Relaxed structures from a DFT study of Re on Si's site at the Lomer edge dislocation in Si (Fd-3m)

They can include metastable forms and reference structures, such as a clean host or a free molecule. Learned potentials proposed many of the starting structures, and made any amorphous part.

The defect in the dipole's cell (ReSi559, net moment 1 μB), relaxed in r2SCAN:
560
Lattice="19.118 -19.3038 -1.9265 19.1181 19.3038 1.9234 0 0 15.3992" pbc="T T T"
Si 19.198 -17.252 -0.001
Si 21.215 -15.87 -0.002
Si 17.389 -15.846 -0.001
Si 15.889 -11.695 0.003
Si 19.631 -11.749 -0.001
Si 23.471 -11.744 0.001
Si 12.133 -11.552 -0.004
Si 21.553 -10.358 0.001
Si 25.444 -10.369 -0.003
Si 10.199 -10.29 -0.001
Si 14.06 -10.29 -0.003
Si 17.781 -10.338 0.013
Si 8.275 -6.472 -0.001
Si 12.119 -6.47 -0.001
Si 15.833 -6.298 0.008
Si 19.52 -6.186 0.018
Si 23.391 -6.161 0
Si 27.347 -6.033 -0.002
Si 31.273 -6.034 -0.003
Si 10.196 -5.239 -0.002
Si 6.492 -5.024 -0.001
Si 13.9 -5.019 0.001
Si 17.569 -4.789 0.01
Si 21.394 -4.797 -0.002
Si 25.284 -4.738 -0.002
Si 33.336 -4.74 -0.003
Si 29.31 -4.571 -0.003
Si 9.003 -1.245 -0.001
Si 11.385 -1.244 -0.001
Si 5.411 -0.767 0
Si 14.973 -0.759 -0.001
Si 1.54 -0.711 0
Si 18.847 -0.705 -0.001
Si 22.721 -0.663 -0.002
Si 35.902 -0.668 -0.003
Si 26.663 -0.542 -0.002
Si 31.96 -0.544 -0.003
Si 18.848 -18.596 1.923
Si 17.579 -14.491 1.924
Si 21.395 -14.5 1.924
Si 19.531 -13.112 1.924
Si 23.397 -13.142 1.926
Si 15.823 -13.002 1.929
Si 10.198 -9.01 1.924
Si 14.054 -9.008 1.924
Si 17.781 -8.987 1.924
Si 21.558 -8.963 1.921
Si 25.447 -8.933 1.922
Si 29.31 -8.925 1.922
Si 8.265 -7.747 1.924
Si 12.13 -7.746 1.923
Si 15.897 -7.621 1.924
Si 19.634 -7.581 1.931
Si 23.468 -7.568 1.921
Si 27.373 -7.481 1.922
Si 10.196 -3.993 1.923
Si 6.584 -3.723 1.924
Si 13.806 -3.717 1.925
Si 17.379 -3.438 1.933
Si 21.212 -3.426 1.927
Si 25.161 -3.339 1.922
Si 33.461 -3.342 1.922
Si 29.311 -3.109 1.922
Si 8.506 -2.479 1.923
Si 11.882 -2.475 1.925
Si 4.987 -2.1 1.925
Si 15.393 -2.085 1.929
Si 19.196 -2.044 1.926
Si 23.056 -2.014 1.923
Si 35.568 -2.021 1.922
Si 27.056 -1.892 1.923
Si 31.566 -1.895 1.922
Si 7.939 1.894 1.924
Si 12.446 1.898 1.924
Si 3.938 2.019 1.925
Si 16.449 2.025 1.924
Si 20.308 2.058 1.923
Si 24.105 2.102 1.924
Si 34.52 2.098 1.922
Si 27.624 2.481 1.922
Si 31 2.477 1.923
Si 10.192 3.112 1.924
Si 6.043 3.341 1.924
Si 14.342 3.345 1.924
Si 18.29 3.44 1.924
Si 22.118 3.463 1.924
Si 25.702 3.725 1.923
Si 32.923 3.72 1.922
Si 29.314 3.995 1.922
Si 8.254 7.485 1.923
Si 12.129 7.485 1.924
Si 16.036 7.572 1.924
Si 19.88 7.565 1.923
Si 23.615 7.626 1.923
Si 27.384 7.75 1.922
Si 10.191 8.928 1.924
Si 14.056 8.936 1.924
Si 17.955 8.958 1.924
Si 21.725 8.986 1.923
Si 25.46 9.012 1.923
Si 23.682 12.994 1.923
Si 16.11 13.137 1.924
Si 19.976 13.109 1.923
Si 18.112 14.497 1.923
Si 21.929 14.487 1.923
Si 19.198 -17.253 3.848
Si 21.215 -15.87 3.848
Si 17.389 -15.846 3.849
Si 15.893 -11.683 3.849
Si 19.628 -11.741 3.847
Si 23.469 -11.736 3.848
Si 12.128 -11.555 3.849
Si 25.447 -10.368 3.847
Si 10.196 -10.291 3.849
Si 14.052 -10.292 3.849
Si 17.782 -10.321 3.849
Si 21.553 -10.348 3.848
Si 8.275 -6.472 3.849
Si 12.117 -6.471 3.848
Si 15.827 -6.307 3.848
Si 19.529 -6.192 3.848
Si 23.394 -6.166 3.846
Si 27.348 -6.033 3.847
Si 31.273 -6.034 3.847
Si 10.196 -5.238 3.849
Si 6.491 -5.024 3.849
Si 13.899 -5.02 3.848
Si 17.577 -4.81 3.846
Si 21.393 -4.804 3.846
Si 25.286 -4.737 3.847
Si 33.336 -4.74 3.847
Si 29.31 -4.571 3.847
Si 9.002 -1.246 3.849
Si 11.384 -1.242 3.85
Si 5.411 -0.767 3.849
Si 1.539 -0.712 3.849
Si 22.72 -0.664 3.85
Si 35.902 -0.668 3.847
Si 26.663 -0.542 3.848
Si 31.96 -0.545 3.847
Si 7.545 0.543 3.849
Si 3.603 0.666 3.85
Si 16.781 0.673 3.85
Si 20.656 0.715 3.849
Si 24.529 0.769 3.849
Si 34.095 0.765 3.847
Si 28.12 1.247 3.847
Si 30.502 1.244 3.847
Si 10.192 4.575 3.848
Si 14.216 4.743 3.849
Si 18.111 4.811 3.848
Si 21.929 4.82 3.848
Si 25.61 5.027 3.847
Si 33.013 5.019 3.849
Si 29.316 5.242 3.846
Si 8.23 6.037 3.848
Si 12.154 6.037 3.849
Si 16.109 6.17 3.849
Si 19.976 6.198 3.848
Si 23.682 6.313 3.848
Si 27.394 6.475 3.847
Si 31.237 6.476 3.845
Si 17.955 10.348 3.849
Si 21.724 10.321 3.848
Si 25.459 10.295 3.848
Si 14.056 10.371 3.849
Si 16.037 11.735 3.849
Si 19.879 11.742 3.848
Si 23.614 11.681 3.848
Si 12.129 11.822 3.849
Si 22.118 15.843 3.848
Si 18.291 15.867 3.848
Si 20.308 17.249 3.848
Si 14.97 -0.756 3.852
Si 18.846 -0.703 3.851
Si 12.836 0.55 3.851
Si 6.171 4.736 3.851
Si 18.848 -18.596 5.773
Si 17.579 -14.488 5.772
Si 21.394 -14.498 5.772
Si 19.531 -13.108 5.772
Si 23.396 -13.139 5.772
Si 15.825 -12.996 5.773
Si 10.197 -9.01 5.774
Si 14.053 -9.008 5.773
Si 17.783 -8.985 5.773
Si 21.552 -8.957 5.772
Si 25.447 -8.933 5.772
Si 29.31 -8.925 5.772
Si 8.264 -7.747 5.774
Si 12.128 -7.745 5.774
Si 15.896 -7.62 5.773
Si 19.627 -7.564 5.773
Si 23.467 -7.567 5.772
Si 27.373 -7.481 5.772
Si 10.195 -3.992 5.774
Si 6.583 -3.723 5.774
Si 13.806 -3.72 5.774
Si 17.388 -3.456 5.773
Si 21.211 -3.435 5.773
Si 25.16 -3.34 5.772
Si 33.461 -3.342 5.772
Si 29.311 -3.109 5.772
Si 8.505 -2.479 5.773
Si 11.883 -2.476 5.774
Si 4.987 -2.1 5.774
Si 15.4 -2.094 5.773
Si 19.196 -2.049 5.774
Si 23.053 -2.019 5.773
Si 35.568 -2.022 5.772
Si 27.055 -1.892 5.772
Si 31.566 -1.895 5.772
Si 7.939 1.892 5.774
Si 12.443 1.901 5.773
Si 3.938 2.018 5.775
Si 16.448 2.027 5.774
Si 20.308 2.06 5.773
Si 24.104 2.102 5.773
Si 34.52 2.097 5.772
Si 27.624 2.482 5.771
Si 30.999 2.476 5.773
Si 10.191 3.114 5.774
Si 6.045 3.339 5.775
Si 14.341 3.346 5.774
Si 18.29 3.441 5.774
Si 22.118 3.464 5.773
Si 25.702 3.726 5.772
Si 32.921 3.718 5.774
Si 29.314 3.995 5.771
Si 8.256 7.484 5.774
Si 12.129 7.485 5.774
Si 16.036 7.572 5.774
Si 19.879 7.565 5.773
Si 23.614 7.625 5.773
Si 27.383 7.749 5.772
Si 10.192 8.928 5.774
Si 14.056 8.936 5.774
Si 17.955 8.958 5.774
Si 21.724 8.986 5.773
Si 25.458 9.011 5.773
Si 23.681 12.994 5.773
Si 16.11 13.137 5.774
Si 19.976 13.109 5.773
Si 18.111 14.497 5.773
Si 21.928 14.487 5.773
Si 19.198 -17.253 7.697
Si 21.215 -15.871 7.696
Si 17.389 -15.846 7.696
Si 15.893 -11.683 7.697
Si 19.628 -11.741 7.698
Si 23.47 -11.737 7.696
Si 12.128 -11.555 7.698
Si 25.447 -10.368 7.697
Si 10.196 -10.291 7.699
Si 14.052 -10.293 7.698
Si 17.782 -10.321 7.697
Si 21.553 -10.349 7.696
Si 8.275 -6.472 7.699
Si 12.117 -6.471 7.699
Si 15.827 -6.307 7.698
Si 19.529 -6.193 7.698
Si 23.394 -6.166 7.698
Si 27.348 -6.034 7.697
Si 31.273 -6.034 7.697
Si 10.196 -5.238 7.699
Si 6.491 -5.024 7.699
Si 13.899 -5.02 7.699
Si 17.577 -4.811 7.7
Si 21.393 -4.805 7.701
Si 25.286 -4.738 7.698
Si 33.336 -4.74 7.697
Si 29.31 -4.571 7.697
Si 9.002 -1.247 7.699
Si 11.384 -1.243 7.698
Si 5.411 -0.768 7.699
Si 14.97 -0.755 7.693
Si 1.54 -0.712 7.699
Si 18.846 -0.704 7.697
Si 22.719 -0.664 7.697
Si 35.902 -0.669 7.696
Si 26.662 -0.542 7.697
Si 31.959 -0.545 7.697
Si 7.546 0.542 7.699
Si 12.836 0.551 7.696
Si 3.604 0.665 7.699
Si 16.781 0.673 7.697
Si 20.656 0.715 7.697
Si 24.528 0.768 7.698
Si 34.094 0.765 7.696
Si 28.118 1.248 7.697
Si 30.499 1.242 7.697
Si 10.192 4.574 7.699
Si 6.17 4.738 7.698
Si 14.217 4.743 7.699
Si 18.111 4.811 7.699
Si 21.929 4.82 7.699
Si 25.609 5.026 7.697
Si 33.015 5.022 7.697
Si 29.314 5.24 7.697
Si 8.23 6.036 7.699
Si 12.154 6.037 7.699
Si 16.109 6.17 7.699
Si 19.976 6.198 7.698
Si 23.681 6.313 7.698
Si 27.393 6.474 7.697
Si 31.235 6.474 7.697
Si 17.955 10.348 7.699
Si 21.724 10.321 7.698
Si 25.458 10.295 7.698
Si 14.056 10.371 7.699
Si 16.037 11.735 7.699
Si 19.879 11.742 7.698
Si 23.614 11.681 7.698
Si 12.129 11.822 7.699
Si 22.118 15.842 7.698
Si 18.291 15.867 7.698
Si 20.308 17.249 7.698
Si 18.848 -18.595 9.622
Si 17.579 -14.491 9.621
Si 21.395 -14.501 9.62
Si 19.531 -13.112 9.62
Si 23.397 -13.142 9.618
Si 15.823 -13.003 9.616
Si 10.198 -9.01 9.624
Si 14.054 -9.008 9.623
Si 17.781 -8.988 9.622
Si 21.558 -8.964 9.622
Si 25.447 -8.933 9.623
Si 29.31 -8.925 9.622
Si 8.265 -7.747 9.624
Si 12.13 -7.746 9.624
Si 15.897 -7.621 9.622
Si 19.634 -7.582 9.615
Si 23.468 -7.568 9.624
Si 27.373 -7.482 9.622
Si 10.196 -3.993 9.624
Si 6.584 -3.723 9.624
Si 13.805 -3.717 9.622
Si 17.378 -3.438 9.613
Si 21.211 -3.427 9.621
Si 25.161 -3.339 9.622
Si 33.461 -3.342 9.622
Si 29.311 -3.109 9.622
Si 8.506 -2.48 9.624
Si 11.882 -2.476 9.623
Si 4.987 -2.1 9.624
Si 15.393 -2.085 9.617
Si 19.196 -2.045 9.622
Si 23.055 -2.016 9.623
Si 35.568 -2.022 9.622
Si 27.055 -1.892 9.622
Si 31.566 -1.895 9.622
Si 7.939 1.893 9.623
Si 12.446 1.898 9.623
Si 3.938 2.018 9.623
Si 16.449 2.025 9.623
Si 20.308 2.058 9.623
Si 24.104 2.102 9.623
Si 34.519 2.097 9.621
Si 27.624 2.482 9.622
Si 30.999 2.476 9.621
Si 10.192 3.112 9.623
Si 6.044 3.339 9.622
Si 14.342 3.345 9.624
Si 18.29 3.44 9.623
Si 22.117 3.464 9.623
Si 25.701 3.725 9.622
Si 32.921 3.718 9.619
Si 29.314 3.995 9.623
Si 8.256 7.484 9.624
Si 12.129 7.485 9.624
Si 16.036 7.572 9.624
Si 19.879 7.565 9.623
Si 23.614 7.625 9.623
Si 27.382 7.749 9.622
Si 10.192 8.928 9.624
Si 14.056 8.936 9.624
Si 17.955 8.958 9.624
Si 21.724 8.986 9.623
Si 25.458 9.011 9.623
Si 23.681 12.993 9.623
Si 16.11 13.137 9.624
Si 19.976 13.109 9.623
Si 18.111 14.497 9.623
Si 21.928 14.486 9.623
Si 19.198 -17.252 11.547
Si 21.215 -15.87 11.546
Si 17.389 -15.846 11.546
Si 15.888 -11.696 11.542
Si 19.63 -11.75 11.545
Si 23.471 -11.744 11.543
Si 21.552 -10.359 11.542
Si 25.444 -10.369 11.547
Si 10.198 -10.29 11.549
Si 14.059 -10.291 11.549
Si 17.78 -10.339 11.532
Si 8.276 -6.472 11.549
Si 12.119 -6.47 11.548
Si 15.833 -6.298 11.538
Si 19.521 -6.19 11.53
Si 23.391 -6.161 11.545
Si 27.347 -6.033 11.547
Si 31.272 -6.034 11.547
Si 10.197 -5.239 11.549
Si 6.492 -5.024 11.549
Si 13.9 -5.019 11.546
Si 17.571 -4.79 11.535
Si 25.284 -4.738 11.546
Si 33.335 -4.74 11.547
Si 29.31 -4.571 11.547
Si 9.003 -1.246 11.548
Si 11.385 -1.244 11.549
Si 5.411 -0.767 11.549
Si 14.972 -0.759 11.547
Si 1.54 -0.712 11.549
Si 18.847 -0.705 11.549
Si 22.721 -0.663 11.548
Si 35.902 -0.668 11.546
Si 26.663 -0.542 11.547
Si 31.96 -0.545 11.547
Si 7.546 0.543 11.549
Si 12.839 0.548 11.548
Si 3.603 0.666 11.549
Si 16.782 0.672 11.548
Si 20.657 0.714 11.548
Si 24.529 0.769 11.547
Si 34.095 0.765 11.546
Si 28.12 1.247 11.547
Si 30.502 1.244 11.547
Si 10.192 4.574 11.549
Si 6.171 4.736 11.547
Si 14.217 4.742 11.549
Si 18.111 4.81 11.548
Si 21.929 4.819 11.548
Si 25.61 5.026 11.547
Si 33.012 5.018 11.544
Si 29.315 5.242 11.548
Si 8.23 6.036 11.549
Si 12.154 6.037 11.549
Si 16.109 6.169 11.549
Si 19.976 6.198 11.548
Si 23.682 6.313 11.548
Si 27.394 6.474 11.548
Si 31.237 6.476 11.548
Si 17.955 10.348 11.549
Si 21.724 10.321 11.548
Si 25.459 10.295 11.548
Si 14.056 10.371 11.549
Si 16.037 11.735 11.549
Si 19.879 11.742 11.548
Si 23.614 11.681 11.548
Si 12.129 11.822 11.549
Si 22.118 15.842 11.548
Si 18.291 15.867 11.548
Si 20.308 17.249 11.548
Si 12.132 -11.552 11.55
Si 21.394 -4.798 11.551
Si 18.848 -18.595 13.473
Si 17.579 -14.492 13.472
Si 21.394 -14.5 13.472
Si 19.53 -13.113 13.472
Si 23.395 -13.14 13.472
Si 15.826 -12.999 13.472
Si 10.208 -9.009 13.474
Si 14.081 -9.003 13.472
Si 17.784 -9.012 13.472
Si 21.538 -8.958 13.47
Si 25.439 -8.933 13.472
Si 29.307 -8.926 13.472
Si 8.272 -7.747 13.474
Si 12.146 -7.745 13.473
Si 15.919 -7.586 13.472
Si 23.458 -7.553 13.472
Re 19.608 -7.547 13.475
Si 27.368 -7.48 13.472
Si 10.196 -3.992 13.473
Si 6.584 -3.723 13.474
Si 13.807 -3.72 13.473
Si 17.383 -3.451 13.472
Si 21.21 -3.428 13.473
Si 25.159 -3.34 13.472
Si 33.461 -3.342 13.472
Si 29.31 -3.109 13.472
Si 8.506 -2.478 13.473
Si 11.884 -2.478 13.474
Si 4.987 -2.1 13.474
Si 15.399 -2.092 13.472
Si 19.194 -2.048 13.473
Si 23.053 -2.017 13.473
Si 35.568 -2.021 13.471
Si 27.054 -1.893 13.472
Si 31.566 -1.894 13.472
Si 7.939 1.894 13.473
Si 12.447 1.898 13.473
Si 3.938 2.019 13.473
Si 16.449 2.025 13.473
Si 20.308 2.058 13.473
Si 24.105 2.102 13.473
Si 34.52 2.097 13.471
Si 27.624 2.481 13.472
Si 31 2.477 13.472
Si 10.192 3.112 13.473
Si 6.044 3.34 13.473
Si 14.342 3.345 13.474
Si 18.29 3.44 13.473
Si 22.118 3.463 13.473
Si 25.702 3.725 13.472
Si 32.923 3.72 13.471
Si 29.314 3.995 13.472
Si 8.254 7.485 13.474
Si 12.129 7.485 13.474
Si 16.036 7.572 13.474
Si 19.88 7.565 13.473
Si 23.615 7.625 13.473
Si 27.384 7.749 13.473
Si 10.191 8.928 13.473
Si 14.056 8.936 13.473
Si 17.955 8.957 13.474
Si 21.725 8.986 13.473
Si 25.459 9.011 13.473
Si 23.682 12.994 13.473
Si 16.11 13.137 13.473
Si 19.976 13.109 13.473
Si 18.112 14.497 13.473
Si 21.929 14.486 13.473
Si 7.546 0.543 15.398
Si 12.839 0.548 15.398
Si 3.603 0.666 15.399
Si 16.782 0.672 15.398
Si 20.657 0.714 15.398
Si 24.529 0.769 15.398
Si 34.095 0.765 15.396
Si 28.12 1.247 15.396
Si 30.502 1.245 15.397
Si 10.192 4.573 15.398
Si 6.17 4.738 15.398
Si 14.217 4.742 15.398
Si 18.111 4.81 15.398
Si 21.929 4.819 15.398
Si 25.61 5.026 15.397
Si 33.016 5.021 15.396
Si 29.315 5.24 15.397
Si 8.23 6.036 15.398
Si 12.154 6.037 15.398
Si 16.109 6.169 15.398
Si 19.976 6.197 15.398
Si 23.682 6.313 15.397
Si 27.394 6.474 15.397
Si 31.236 6.474 15.396
Si 17.955 10.348 15.398
Si 21.726 10.321 15.397
Si 25.464 10.295 15.397
Si 14.055 10.371 15.398
Si 16.036 11.735 15.398
Si 19.88 11.742 15.398
Si 23.617 11.681 15.397
Si 12.127 11.822 15.398
Si 22.118 15.843 15.398
Si 18.291 15.867 15.398
Si 20.308 17.249 15.397
